- K2(OH)Br (P21/m): r2SCAN meta-GGA electron–LO-phonon coupling constant α$_{e}$ 3.57, E$_{b}$ (electron polaron) 106 meV, electron-polaron mass m$_{pol}$ 0.94 mₑ, mean polar LO phonon energy 28 meV
- α-GaO$_{4}$P (No. 152): r2SCAN meta-GGA electron–LO-phonon coupling constant α$_{e}$ 2.22, E$_{b}$ (electron polaron) 153 meV, electron-polaron mass m$_{pol}$ 0.77 mₑ, Fröhlich coupling constant α for holes 13.4, mean polar LO phonon energy 67 meV